[LDA] thenardite (anhydrous sodium sulfate) in Fddd, (001) surface plane, 6.2 Å thick (remark: doubtful: it includes the strain energy of another functional's geometry): surface energy per unit area = 0.49 J m-2
[PBE+D3] Ga2SeS in P-6m2, Si incorporated on the Ga sublattice (Si_Ga) (next to 1 Ga and 3 S), 1 out of 16: calculated widest gap in the density of states around EF = 0.626 eV, calculated E_gap (HOMO-LUMO) = 0.000 eV
[PBEsol] LiZnPS4 in I-4, (100) surface, 14.3 Å film: E_vac − E_VBM = 6.26 eV
[PBEsol] Cd5S2Se2Te in I-4m2: average volume per atom = 27.9 Å3/atom
[BLYP] Pb4SnS2Te3 in R-3m: calculated minimum direct band gap = 0.458 eV
[PBE] AlGaAs2 in P-4m2, (100) surface plane, 6.1 Å thick: mean nearest-neighbor separation = 2.478 Å, slab thickness between the outermost nuclei = 4.553 Å, shortest interatomic distance d_min = 2.453 Å
[PBEsol] hafnium titanate (HfTiO4) in Pmn21: a = 3.900 Å, cell length b = 6.235 Å, lattice parameter c = 9.244 Å, ρ = 4.290 g/cm^3, mean nearest-neighbor separation = 1.887 Å, shortest interatomic distance d_min = 1.791 Å; vs experimental value: HfTiO4 (Pbcn): density 7.21 g/cm³
[MACE-MPA-0 (machine-learned potential)] Al2Ga3As3Sb2 in R3m: bulk modulus B = 56 GPa
[PBEsol] Ti2NbN3 in I4/mmm: a = 3.024 Å, lattice parameter c = 12.78 Å, ρ = 6.554 g/cm^3, mean nearest-neighbor separation = 2.092 Å, shortest interatomic distance d_min = 2.069 Å
[PBEsol] TaWMo2 in Fm-3m, (110) surface, 4.5 Å film: calculated E_gap = 0.00 eV
[PET-MAD-S 1.6 (machine-learned potential)] ZrPtSi2 in Pmn21: enthalpy of formation = -0.76 eV atom⁻¹
[PBEsol] GaAl6 in C2/m, (100) surface, 9.4 Å film: mean nearest-neighbor separation = 2.787 Å, slab thickness between the outermost nuclei = 8.664 Å, shortest interatomic distance d_min = 2.772 Å